Simulation summary

crystal, symmetry, case, method, remark, highest Γ-point phonon frequency [cm⁻¹]
MoRu, P6̄m2, P = 7.5 GPa, vdW-DF-cx, without LO-TO splitting, 188